First-principles data

TASK gives a Mg-for-Ge substitution (Mg_Ge) in pyrite-type GeN2 [Pa-3, cubic] (x_Mg = 25%) (remark: doubtful: the moment doesn't fit the electron count, so bands are partly filled on this k-mesh) a net spin moment of the cell of 1.754 μB and a largest spin moment on one atom of 0.120 μB.
HSE06 gives a (11-20)-oriented surface of AgAuPdSn [P3m1, trigonal] (6.2 Å slab) a computed band gap of 0.00 eV.
OFR2 predicts that a neutral Sb vacancy (site 2 of 3) in ScSb3Se4Te2 [P1] (30-atom cell, from the pure elements) (remark: doubtful: it includes the strain energy of another functional's geometry) has a defect formation energy of 2.25 eV.
HSE06 predicts that the (110) surface of Ba3Pd2Ge4 [C2/m] (7.9 Å film) has a density of states within about 0.2 eV of the Fermi level of 0.479 states/eV per atom.
HSE06 gives Sb2Si3S9 [P63/m] a volume of 27.5 Å³/atom.
HSE06 gives the (11-20) surface of Cd2Zn3S3Se2 [R3m] (4.0 Å film) a mean distance to the nearest neighbour of 2.350 Å, a distance between the film's outermost nuclei of 2.807 Å and a shortest distance between two atoms of 2.256 Å.
r²SCAN predicts that YMnVSi2 [I-4m2, tetragonal] (remark: doubtful) has a density of states within about 0.4 eV of the Fermi level of 0.484 states/eV per atom, a spin polarisation near the Fermi level of -18.99 % and a largest spin moment on one atom of 3.181 μB.
r²SCAN gives a (11-20)-oriented surface of AgCu6 [R-3, rhombohedral] (3.4 Å slab) a density of states within about 0.2 eV of the Fermi level of 0.291 states/eV per atom.
HSE06 gives bismuth oxyselenide (Bi2O2Se) [I4/mmm, tetragonal] a computed widest gap near the Fermi level of 1.131 eV and a computed gap between filled and empty levels of 1.131 eV.
HISS gives Pb substituting for Ti (site 1 of 4) in Ti4VC2N3 [R3m] (1 in 16) a density of states within about 0.4 eV of the Fermi level of 0.261 states/eV per atom.
r²SCAN predicts that a neutral Rh-on-Co antisite (Rh_Co) in Y2RhCoC [P4/mmm, tetragonal] (30-site supercell) has a mean outward shift of the defect site's first shell of neighbours of 0.128 Å and a largest shift of a host atom of 0.128 Å.
r²SCAN gives a (0001) thin film of MnPt2Ni9 (≈12-Å-thick layer, film plane {111} in the underlying cubic frame, outermost Ni exchanged for Pd) a spin polarisation near the Fermi level of -56.49 % and a largest spin moment on one atom of 3.942 μB.
r²SCAN predicts that the (100) surface of WTi3C4 [I4/mmm] (8.6 Å film) has a surface energy of 1.57 J/m2.
HSE06 predicts that a Zr-for-Ti substitution (Zr_Ti) in perovskite Ti3AlC (sublattice concentration 1/24) has a density of states within about 0.4 eV of the Fermi level of 0.451 states/eV per atom.
rev-vdW-DF2 predicts that Cd substituting for Pt in 1T-PtSe2 [P-3m1] (1 in 9) has a density of states within about 0.4 eV of the Fermi level of 0.286 states/eV per atom.
r²SCAN predicts that a (110)-oriented surface of MoPt3 [Pmmm, orthorhombic] (6.8 Å slab) has a mean distance to the nearest neighbour of 2.694 Å, a distance between the film's outermost nuclei of 4.601 Å and a shortest distance between two atoms of 2.643 Å.
GGA-PBEsol predicts that RbLiPdF6 [P312] has an energy of formation of -2.11 eV/atom.
r2SCAN+D3(BJ) gives a F-for-O substitution (F_O) in Y4O [Pm-3m, cubic] (sublattice concentration 1/8) a substitution energy of 0.58 eV.
HISS gives a (100) thin film of RhCo2Pt (thickness of about 7 Å, with substitution of the outermost Co by Al) a density of states within about 0.2 eV of the Fermi level of 0.357 states/eV per atom, a spin polarisation near the Fermi level of -8.13 % and a largest spin moment on one atom of 2.105 μB.
vdW-DF-cx predicts that a (100)-oriented surface of Co4Ni3 [Immm, orthorhombic] (6.1 Å slab) (remark: doubtful: it includes the strain energy of another functional's geometry) has a surface energy of 3.30 J/m2.
PET-OMat-S+D3(BJ) (machine-learned potential) gives Ca2MgSe3 [Immm, orthorhombic] a lowest optical phonon at the zone centre (negative if imaginary) of 94.49 cm⁻¹.
PBEsol+DMFT predicts that a (010)-oriented surface of TiWB2 [Pmc21, orthorhombic] (4.5 Å slab) has a largest lasting moment of a d shell in the paramagnet of 0.072 μB, a largest instantaneous moment of a d shell of 1.556 μB and a mass enhancement of the quasiparticles of 1.041.
LDA predicts that a P-for-S substitution (P_S) in Y6ZnTe3S2 [C2/m, monoclinic] (sublattice concentration 1/6) has a density of states within about 0.4 eV of the Fermi level of 0.443 states/eV per atom.
HSE06 gives a Ge-for-Ga substitution (Ge_Ga) in Sc6Ga2N [Fm-3m, cubic] (sublattice concentration 1/8) a density of states within about 0.4 eV of the Fermi level of 0.721 states/eV per atom.